Computed values

Crystal & Symmetry & Case & Method & Remark & Result \\
\hline
clean Cu$_{2}$O(111) surface & - & ordered monolayer of the phosphonic acid C11H26NO3P (R-PO(OH)2 → RPO3H* + H*, R = 11-aminoundecyl, H* on a surface anion), 3.23 molecules per nm², 1 per cell & optB88-vdW on rev-vdW-DF2 geometries & this kind of calculation missed its lab check; such changes were mostly too negative; a non-stoichiometric surface may be more stable; includes a rearrangement of the surface & coating-induced vacuum level shift without band bending -1.64 eV \\
zincite (zinc monoxide) & - & substitutional Na on the Zn site paired with interstitial H, charge 0, atom: Na with 4 O at 2.18 to 2.27 Å, part of the defect & r2SCAN ΔSCF & such values missed their lab check, which had only other elements & Na 1s binding energy minus that of sodium substituting for zinc in charge state -1 1.14 eV; initial-state component of the Na 1s XPS chemical shift, referenced to sodium substituting for zinc in the -1 charge state 1.03 eV; Na 1s XPS shift due to final-state effects (referenced to sodium substituting for zinc in the -1 charge state) 0.11 eV \\
wz-GaN with a cation-site Sb concentration of 4.17% & - & stress-free, one quasi-random Ga46Sb2N48 cell & r2SCAN+rVV10 & not checked against measurements & piezoelectrically stiffened longitudinal sound velocity along the c axis 7.74 km/s \\
an adlayer of AlF on W(110) & - & 1.14 nm² cell & optB88-vdW//rev-vdW-DF2 & not checked against measurements & average E$_{ads}$ at 14.1 adsorbates/nm², negative for exothermic adsorption -2.76 eV \\
gaseous AlH2(NCO) & - & name: dihydrido(isocyanato)aluminium & ωB97X-D3(BJ) & - & r(Al-H) (center to ligand) 1.572 Å; Al–N separation 1.773 Å; H–Al–H interatomic angle 125 deg; H–Al–N angle 118 deg \\
the gas-phase reaction Mo(CO)5(py) → Mo(CO)4(py) + CO & - & py: pyridine & CCSD(T)//PBE0-D3(BJ) & - & reaction enthalpy for bond cleavage at 298 K 145.8 kJ/mol \\
In$_{2}$Au$_{2}$Sr & Pnma & r2SCAN structure, axes b < a < c & r2SCAN & - & ballistic-limit conductance per cross-sectional area, current crossing the (001) plane 0.297 ×10¹⁵ S/m²; ballistic-limit conductance per cross-sectional area, current crossing the (100) plane 0.327 ×10¹⁵ S/m²; ballistic-limit conductance per cross-sectional area, current crossing the (010) plane 0.449 ×10¹⁵ S/m²; ballistic-limit conductance per cross-sectional area, current crossing the (110) plane 0.428 ×10¹⁵ S/m²; ballistic-limit conductance per cross-sectional area, current crossing the (101) plane 0.325 ×10¹⁵ S/m²; ballistic-limit conductance per cross-sectional area, current crossing the (011) plane 0.437 ×10¹⁵ S/m² \\
the reaction Ta(N(CH3)2)4(NH2)* → Ta(N(CH3)2)4(NH)* + H* on N-terminated ε-TaN(10-11) & - & - & optB88-vdW//rev-vdW-DF2 & this method puts whole depositions too far uphill & ΔE$_{r}$ (each adsorbed species calculated separately) -1.52 eV \\
amorphous InGaZnO4 of low density (5.24 g/cm³) & - & Ga atom (bonded to 4 O; 3.27 Å from the defect) at interstitial H (charge +1; as a hydroxyl; nearest metals Ga at 2.3 Å, Zn at 2.6 Å, Zn at 2.8 Å, Ga at 3.3 Å and In at 3.5 Å) & r2SCAN & such values missed their lab check; a learned potential made the glass & C_Q (e²qQ/h) of ⁷¹Ga 14.3 MHz; asymmetry parameter η of the electric field gradient tensor 0.57 \\
Si(001)-2×1 without spectator adsorbates & - & band of the bend of GeH bonded to Ge and two Si (4 modes per cell) at the reacting site before the step H* + H* → H2(g) (at the two atoms of one dimer (Ge-H and Ge-H)), 2.4 nm² cell & r2SCAN+rVV10 & - & mean harmonic wavenumber weighted by IR intensity 571 1/cm; ν̃_harm with H replaced by ²H 407 1/cm \\
tetragonal (P42/nmc) ZrO2 with Ce on 12.5% of the cation sites, with the dopants filling adjacent cation planes in turn, normal to the polar phase's b axis & - & stress-free, Zr28Ce4O64 cell & r2SCAN & the same calculation in r2SCAN+rVV10 missed its lab check & total energy difference with respect to the polar Pca2_1 polymorph 11.1 meV per formula unit \\
clean CaO(100) & - & reaction Ca(acac)2* + 2 H* (on O) → Ca vacancy holding 2 H + Ca(acac)2(g) at a top Ca atom (originally bonded to 5 O), 1.37 nm² cell & r2SCAN+rVV10 & not checked against measurements & energy required for desorption of the etch product 3.87 eV \\
4H-SiC & P63mc & interstitial Ag, net spin 0 μB at charge +1 and 1 μB at charge 0 & DD-r2SCAN & one charge is never the lowest (negative U); such values missed their lab check & vertical excitation energy from the defect level to the CBM, initial charge state 0 1.91 eV; classical (Franck-Condon) emission energy for radiative hole capture at charge 0 1.59 eV \\
gas-phase ion-pair formation e⁻ + Al(MeCp) → Al⁺ + MeCp⁻ + e⁻ & - & - & B2GP-PLYP-D3(BJ)//ωB97X-D3(BJ) & not checked against measurements & minimum energy thermochemically required for the reaction at 0 K 8.15 eV \\
zincblende Si$_{0.5}$Ge$_{0.5}$ & - & substitutional Pt on the Si site, an ordered alloy, net spin 2 μB at charge 0 and 1 μB at charge -1 & DD-r2SCAN & the same atoms are lower as another defect; the spin is unsure; such values missed their lab check & lattice relaxation energy in charge state 0, starting from the relaxed structure of charge state -1 0.16 eV; S$_{HR}$ in charge state 0, from the geometry of charge state -1 13; effective phonon energy at charge 0, 0/-1 configuration coordinate 13 meV; lattice relaxation energy in charge state -1, starting from the relaxed structure of charge state 0 0.10 eV; S$_{HR}$ in charge state -1, from the geometry of charge state 0 9.1; effective phonon energy at charge -1, 0/-1 configuration coordinate 11 meV \\
Si-doped anatase TiO$_{2}$ (1 Si replacing Ti per 8 f.u.) & - & (101) film at -2% biaxial strain, space group Cm & r2SCAN+rVV10 & not checked against measurements & average length of the bonds to titanium 1.930 Å; length of the shortest bond to any titanium atom 1.880 Å; effective coordination number of Ti 5.9; greatest distance of any Ti atom from its ideal site 0.16 Å; average length of the bonds to silicon 1.789 Å; length of the shortest bond to any silicon atom 1.756 Å \\